Computed values

amorphous In-Ga-Zn-O (In:Ga:Zn = 2:3:1), O atom (neighbours Zn at 1.89 Å (which has 4 O), Ga at 2.06 Å (5 O), In at 2.12 Å (6 O), In at 2.14 Å (6 O)), defect-free, quenched sample 1, rearranged to a lower form, 1 eV broadening, energy scale calibrated to ZnO's measured peak | r2SCAN with a full core hole (remark: such values missed their lab check; a learned potential made the glass) | onset of the O K-edge absorption (where the cross-section reaches 0.25 Mb) 532.29 eV | centroid of the O K-edge absorption (over 528 to 548 eV) 538.96 eV | peak energy of the O K-edge absorption (1st of 4 peaks) 534.5 eV | peak energy of the O K-edge absorption (2nd of 4 peaks) 536.5 eV | peak energy of the O K-edge absorption (3rd of 4 peaks) 539.5 eV | peak energy of the O K-edge absorption (4th of 4 peaks) 542.2 eV
Si(100)-(2×1), with one F on each dimer atom, F atom (in C5H2F6O2; bonded to C; F-C 1.34 Å; one of 3 alike) of reacted hexafluoroacetylacetone (enol) (inserted into a surface Si-Si bond), coverage 0.85 per nm² | PBEsol ΔSCF on r2SCAN+rVV10 geometries (remark: not checked against measurements; other products may be lower) | core-level F 1s binding-energy shift (relative to F bonded to C in gaseous Hhfac, F-C 1.35 Å) -1.31 eV
one Br atom on suspended graphene with a hexagonal hexavacancy whose 6 edge carbons are substituted with N | r2SCAN+rVV10 (remark: barely checked against measurements) | energy relative to an adatom on the pristine sheet (at its deepest site) 0.20 eV
amorphous In-Ga-Zn-O (In:Ga:Zn = 2:1:3), O atom (bonded to 2 In, 1 Ga and 1 Zn; 3.82 Å from the defect) at an O vacancy holding one H (charge -1; as H on metal; the missing O was bonded to 3 In; nearest metals In at 2.1 Å, In at 2.6 Å, In at 2.6 Å, Ga at 2.6 Å and Ga at 3.1 Å) | r2SCAN (remark: not checked against measurements; a learned potential made the glass; the structure isn't a minimum in HSE06; it may ionize in a larger cell; metals trap two of the electrons, and in HSE06 such forms are almost never as stable as charge +1; without the cell's charged background, about 0.2 eV higher per unit of positive charge; with the core hole its sign may differ) | initial-state O 1s binding-energy shift (relative to its element's mean in the defect-free film) 0.02 eV | initial-state O 1s binding-energy shift (relative to the same atom without the defect) 0.05 eV
Si on Hf's site near the interface of orthorhombic Hf0.5Zr0.5O2(100) on amorphous SiO2, 6.3 Å into the orthorhombic Hf0.5Zr0.5O2 from interface 1, at a site bonded to 7 O | r2SCAN (remark: one site in one model; shallow levels aren't counted) | stable charge with the Fermi level at the VBM of orthorhombic Hf0.5Zr0.5O2 2 e | stable charge with the Fermi level at the CBM of orthorhombic Hf0.5Zr0.5O2 -2 e
surface reaction SiH2Cl2_ad → SiHCl2_ad + H_ad on Si-terminated Mo3Si(110) in the presence of 8.9 coadsorbed Cl per nm², 1.35 nm² cell | harmonic transition-state theory on rev-vdW-DF2 (remark: this method missed its lab check on clean surfaces' barriers; the layer rearranges into a higher form than its reference, and a lower one may exist; the barrier may be too low, as DFT didn't follow the whole path) | log10 of the backward rate constant in s⁻¹ (300 °C, per site at unit coverages) 2.8
4H-SiC (P63mc), P on C's site next to interstitial H, on the quasi-cubic site of C, net spin 0 μB at charge +2 and 1 μB at charge +1, in a metastable form at charge +1 | HSE06 (remark: one charge is never the lowest (negative U); it has rearranged away from the named sites; the pair isn't bound at some charges; one vibration describes it poorly; from an extrapolated curve; such values missed their lab check) | Huang Rhys factor (charge +1, from the geometry of charge +2) 8.0
clean wurtzite ZnO(10-10), ordered monolayer of the thiol C6H6S (R-SH → RS* + H*, R = phenyl, H* on a surface anion) | r2SCAN+rVV10 on rev-vdW-DF2 geometries (remark: not checked against measurements; a small difference, which magnifies errors) | reaction energy per added molecule (on going from 2.39 to 2.98 per nm², negative if favourable) -2.1 eV | reaction energy per added molecule (on going from 2.98 to 3.98 per nm², negative if favourable) -1.9 eV
tetragonal (P42/nmc) ZrO2 with Ca on 3.12% of the cation sites and Nb on 6.25% of the cation sites, stress-free, one quasi-random Zr29Nb2CaO64 cell | HSE06 on r2SCAN+rVV10 geometries (remark: not checked against measurements) | theoretical band gap (counting any defect levels) 4.99 eV
splitting of Rh(CH2CHCH2)(CH2CHCH)* into co-products Rh(CH2CHCH2)* and CH2CHCH* on the (100) face of rhodium | optB88-vdW//rev-vdW-DF2 (remark: this method puts whole depositions too far uphill) | reaction energy (each species adsorbed separately) 0.03 eV
O interstitial near the interfaces of HfO2 on SiO2 on Si(110), 0.4 Å into the Si from interface 1, the upper (110) face of Si against SiO2, bonded to 2 Si at charge 0 | HSE06 (remark: one site in one model; shallow levels aren't counted) | stable charge across the gap of Si 0.00 e
Zn substituting for Si near the a-SiO2/a-InGaZnO4 interface, 1.0 Å into the amorphous SiO2 from interface 1, at a site bonded to 4 O | HISS (remark: one site in one model; includes a wider rearrangement of the stack; involves a charge at which the stack's own anions bond to each other; not converged with the cell's size; the same calculation in HSE06 missed its lab check) | effective correlation energy U (charge +1) 2.00 eV | effective correlation energy U (charge 0) -2.45 eV
hydroxylated hexagonal La2O3(0001), with 10.0 OH per nm², Mo atom (bonded to 2 O and 2 Cl, and to 2 O of the surface) of intact adsorbed MoO2Cl2, coverage 0.83 per nm² | r2SCAN+rVV10 (remark: one of several forms of this termination; the surface is metastable, as it has a lower form; partly dissociated, with a bond stretched by over 18%; a bond of the surface opens) | height above the adsorbate-free surface's top heavy atom 0.9 Å
hydrolytic cleavage of the titanium–oxygen bond of the TiO2 model compound Ti(OH)3-OTi(OH)3 by H2O in an aqueous medium, 2 further explicit waters, in pure water, hydrolysis | PBE0-D3(BJ)/SMD//B3LYP-D4 (remark: this method missed its lab check; the metal has fewer neighbors than in many solids, so may react far more easily than its film; the metal may hold too few waters; ωB97M-V's barriers on metals are below measured ones; forms with a further bridge, which can be much lower, were left out) | Gibbs energy barrier at 25 °C (largest rise from the reactants or any minimum reached first) 52.0 kJ/mol | log10 of the Eyring rate per bond in s⁻¹ (25 °C, in pure water) 3.7
β-Si3N4(10-10) with 4.5 NH2 and 4.5 NH per nm², B atom (bonded to 3 Cl, and to N of the surface) of intact adsorbed BCl3, coverage 0.76 per nm² | r2SCAN ΔSCF on r2SCAN+rVV10 geometries (remark: not checked against measurements) | core-level B 1s binding-energy shift (relative to B bonded to 3 Cl in gaseous BCl3) -2.89 eV | initial-state part of the B 1s shift (relative to B bonded to 3 Cl in gaseous BCl3) -1.57 eV | final-state (screening) part of the B 1s shift (relative to B bonded to 3 Cl in gaseous BCl3) -1.32 eV
α-cristobalite SiO2(101) with 4.9 single silanols per nm², reaction O-Ti(C5Me5)(OMe)2* + H2O → O-Ti(C5Me5)(OH)(OMe)* + MeOH (co-reactant's ligand exchange; following O-H* + Ti(C5Me5)(OMe)3 → O-Ti(C5Me5)(OMe)2* + MeOH; the grafted Ti is bonded to one O of the surface), 1.63 nm² cell | r2SCAN+rVV10 (remark: so low a frequency is only rough) | lower bound on the transition state's imaginary frequency 56 cm-1
perovskite-type SrTiO3 in which barium replaces 4 of the strontium atoms in 8 formula units, one quasi-random cell, (110) film at 0% biaxial strain, space group Cc, pseudocubic axes a ≤ b, single domain at 0 K and fixed strain | r2SCAN+rVV10 with PBEsol's Born charges and ε∞ (remark: this method missed its lab check; functionals disagree over twofold along one direction; for one orientation of the dopants; the cell is polar, so this may be a frozen ferroelectric's response; omits the quantum motion that keeps real SrTiO3 non-polar) | lowest principal static permittivity 58.7 | middle principal static permittivity 127 | highest principal static permittivity 129
amorphous In-Ga-Zn-O (In:Ga:Zn = 1:4:1), O atom (bonded to 1 In, 2 Ga and 1 Zn at 1.88 to 2.27 Å), defect-free, quenched sample 8 | LAK on r2SCAN geometries (remark: such values missed their lab check; a learned potential made the glass) | quadrupole coupling C_Q of ¹⁷O 1.62 MHz
reaction of 5 TiF4(g) with 24 SiH2Cl2(g) to give Ti5Si3(s), 5 SiF4(g), 16 SiHCl3(g) and 16 H2(g) | CCSD(T) with measured sublimation enthalpies and rev-vdW-DF2's formation energy of the solid | reaction enthalpy at 298 K -9.79 eV
Al diffusion along the Σ19 (116)[1-10] symmetric tilt grain boundary in bcc Mo | r2SCAN (remark: this method missed its lab check) | activation energy including any defect formation (along [1-10]) 1.52 eV
wolfram (Im-3m), substrate-free layer, 1.12 nm thick, parallel to the (110) plane, 5 atomic layers, with 7 H atoms/nm² adsorbed in an ordered layer on the top face | PBEsol + non-self-consistent spin-orbit coupling on rescaled r2SCAN geometries | density of states at the Fermi level (per atom of the conductor) 0.664 states/(eV atom)
ZrN (Fm-3m), randomly placed F atoms on N sites, 2.9 per 100 lattice sites, or 6% of the N sites | r2SCAN on PBEsol geometries | rough share of the projected density of states at the Fermi level (on Zr) 84 % | rough share of the projected density of states at the Fermi level (on N) 16 % | rough share of the projected density of states at the Fermi level (on F) 1 %
baddeleyite-type hafnium dioxide, carbon–tantalum defect pair (C_O–Ta_Hf), charge -2, spin 1/2, on the O site with 4 Hf at a mean 2.20 Å, about C1 symmetry, nucleus: Hf with 6 O at 2.06 to 2.27 Å and 1 C at 2.19 Å, 3.42 Å from the atom with the most spin | DD-PBE0 on HSE06 geometries | net spin on the atom (in its Voronoi cell) 0.021 electrons
sublimation Ba2(C9H19N4)4(s) → Ba2(C9H19N4)4(g) (C9H19N4 has SMILES CC(=CC(C)=NN(C)C)[N-]N(C)C), molecular crystal, space group P-1, 1 formula unit per primitive cell | rev-vdW-DF2 (remark: this method missed its lab check on differences between like compounds; this functional's sublimation energies depend on the pseudopotentials) | static sublimation energy (no vibrations) 229.4 kJ/mol | sublimation enthalpy at 298 K 226.1 kJ/mol | energy to separate the crystal into unrelaxed molecules 245.1 kJ/mol | energy change of a free molecule on relaxing from its shape in the crystal -15.6 kJ/mol